First-principles data

orthorhombic silver hexaselenohypodiphosphate in P2₁2₁2₁, orthorhombic, I-for-Se substitution (ISe), Wyck. 4a, frac. coords. 0.21 0.88 0.74 by DD-RSH-CAM -> (+/0) CTL above the VBM 1.00 eV, (+/0) CTL below the CBM 1.17 eV, (0/-) CTL above the VBM 1.17 eV, (0/-) CTL below the CBM 1.00 eV
rock-salt magnesia, Co interstitial migration, q=0, unpaired electrons: 1 by RPA+ on r2SCAN's orbitals (remark: this method missed its lab check) -> three-dimensional diffusion barrier 0.11 eV
beta-strontium orthosilicate, Cl-for-O substitution (ClO), 4e (0.29, 0.0, 0.57), under optimal growth conditions for forming this defect by r2SCAN with HSE06 band edges -> formation energy with the Fermi level at midgap 1.91 eV
Sr2CoTaO6 in Fm-3m, Sr vacancy by r2SCAN with HSE06 band edges (remark: further charges may be stable) -> 0–0 transition energy for electron capture starting from charge state -1 3.47 eV, lattice relaxation energy for electron capture by the -1 charge state 0.59 eV, mean energy of the phonons coupled to electron capture by a center of charge -1 85 meV, S (Huang–Rhys, lower bound) for e⁻ capture at q = -1 6.9, classical electron capture barrier ΔE_b (initial charge -1) 3.49 eV, peak photon energy emitted if electron capture by the -1 charge state is radiative 2.88 eV
spinel Ni₃O₄, (100) surface, terminated by half a layer of Ni over Ni₂O₄ by DFT (r2SCAN) -> surface relaxation Δz of the outer Ni atoms (relative to the slab center, outward positive) -1.13 Å
cubic Tl₃VSe₄ in I4̄3m, cubic, (110) surface, terminated by half a layer of Tl over Se, from the bulk band edges by hybrid DFT (HSE06) -> E_vac − E_CBM 3.22 eV
monoclinic Nb₂Cr₂C₃ in C2/m, monoclinic, (100) surface, terminated by Nb over Cr by DFT (r2SCAN) -> electron work function 4.50 eV
tetragonal dizirconium silicide in I4/mcm, tetragonal, (110) surface, terminated by Zr over 2 Si by DFT (r2SCAN) -> electron work function 2.97 eV
ε-bismuth(III) oxide in Pccn, orthorhombic, Pb-for-Bi substitution (PbBi), in the growth limit that most favours this defect by r2SCAN with HSE06 band edges (remark: further charges may be stable) -> formation energy with the Fermi level at midgap 0.41 eV
monoclinic Sr₂InNbO₆ in P2₁/c, monoclinic, (010) surface, terminated by O over O and Sr, from the bulk band edges by hybrid DFT (HSE06) -> E_vac − E_CBM 2.28 eV
SrCaO2 in I41/amd, Li on Sr's site by r2SCAN with HSE06 band edges (remark: further charges may be stable) -> PL band width W(300 K) for electron capture by the 0 state 0.59 eV
BiCuPtS3 in P212121, (001) surface, ending in Cu over 2 S by DFT (r2SCAN) -> surface energy per unit area 0.35 J m-2
AgV3O8 in P21/m, (001) surface, ending in Ag over O, from the bulk band edges by hybrid DFT (HSE06) -> ionisation energy 7.17 eV
cubic Ga₃AlP₄ in P4̄3m, cubic, (110) surface, terminated by Ga₂P₂ over GaAlP₂, from the bulk band edges by hybrid DFT (HSE06) -> ionisation energy 5.91 eV
orthorhombic Zr₃Mn₂Ga₆ in Pmmn, orthorhombic, neutral Mn-site vacancy (VMn), Mn-rich limit by DFT (r2SCAN) -> E_form 1.60 eV
2H-molybdenum disulphide, Ru-for-Mo substitution (RuMo) by hybrid DFT (HSE06) -> PL band width W(300 K) for electron capture by the +1 state 0.24 eV
Th2Ga in I4/mcm, (211) surface, ending in Ga over Th by DFT (r2SCAN) -> surface relaxation Δz of the outer Ga atoms (relative to the slab center, outward positive) -0.14 Å
cubic Cu₇Ag in Fm3̄m, cubic, single tellurium impurity atom by DFT (r2SCAN) (remark: it replaces Cu) -> solution energy at the solubility limit 1.03 eV, volume difference relative to the pure host 13.2 Å³ per solute atom
monoclinic InAl₂As₃ in Cc, monoclinic by r2SCAN+rVV10 -> energy above the hull (EAH) 3 meV per atom, cohesive energy per atom 3.74 eV atom⁻¹, volumetric mass density 4.48 g/cm³
X2-YSO in C2/c, monoclinic, neutral Y-site vacancy (VY), 8f site at (0.04, 0.24, 0.47), Y-rich conditions by DFT (r2SCAN) -> E_form 13.97 eV
Ga2SbP in I-42d, P vacancy by hybrid DFT (HSE06) -> (+/-) CTL above the VBM 0.54 eV, (+/-) CTL below the CBM 1.06 eV, (-/2-) CTL above the VBM 1.56 eV, (-/2-) CTL below the CBM 0.04 eV, (2-/3-) CTL above the VBM 1.60 eV, (2-/3-) CTL below the CBM 0.00 eV
tetragonal Zn₂GeSiP₄ in I4̄, tetragonal, As-for-Si substitution (AsSi), in the growth limit that most favours this defect by r2SCAN with HSE06 band edges -> formation energy with the Fermi level at midgap 1.10 eV
Zn3P2S8 in P-4n2, Fe on Zn's site, site 4h at 0 0.5 0.02 by r2SCAN with HSE06 band edges (remark: further charges may be stable) -> number of unpaired spins in charge state +1 5, number of unpaired spins in charge state 0 4, number of unpaired spins in charge state -1 3, number of unpaired spins in charge state -3 5
monoclinic Ta₂PdS₆ in C2/m, monoclinic, Cl-for-S substitution (ClS), 4i site at (0.34, 0, 0.46), under the growth conditions most favorable for the defect by r2SCAN+rVV10 with HSE06 band edges -> formation energy with the Fermi level at midgap 0.28 eV